Sn3Si3N8 (C2, #5), gallium-for-silicon substitution (Ga_Si) (site 2 of 2), 1 in 6 / DFT-PBEsol / total magnetic moment per cell 0.999 μB / max. atomic spin moment m_s 0.117 μB
GeAs2Te4 (R-3m), Fe substituting for Ge, 1 in 4 / DFT-r2SCAN / total magnetic moment per cell 4 μB / max. atomic spin moment m_s 3.307 μB
La6OsI10 (P-1, #2), neutral osmium self-interstitial (Os_i), 34-atom cell / DFT-r2SCAN / total magnetic moment per cell 2 μB / max. atomic spin moment m_s 0.140 μB
V4Co5Sb5 (I-4), neutral Co vacancy (7-fold site), 28-atom cell / DFT-PBEsol / total magnetic moment per cell 0.992 μB / max. atomic spin moment m_s 0.325 μB
Ag2GeTe3 (Cc, #9), niobium-for-germanium substitution (Nb_Ge), 1 in 6 / DFT-PBEsol (remark: doubtful) / total magnetic moment per cell 0.475 μB / max. atomic spin moment m_s 0.180 μB
NiWO4 (P2/c), Sb substituting for W, 12.5% Sb / N12 (remark: not the ground state) / total magnetic moment per cell 15 μB / max. atomic spin moment m_s 1.480 μB
S (P32, #145), substitutional cobalt (Co_S) (site 2 of 2), 1 in 27 / mTASK / total magnetic moment per cell 3.014 μB / max. atomic spin moment m_s 2.421 μB
Cr2Co (I4/mmm, #139), manganese-for-cobalt substitution (Mn_Co), 1 in 9 / DFT (LDA) (remark: doubtful) / total magnetic moment per cell 0.020 μB